| compound | space group | functional | result |
|---|---|---|---|
| BaNiO2 | Pnma | r2SCAN+rVV10 | theoretical band gap 1.0 eV |
| Zn3K2H8 | P2_1/c | DFT (r2SCAN) | clamped-ion permittivity ε_∞ computed with the r2SCAN functional 3.06 |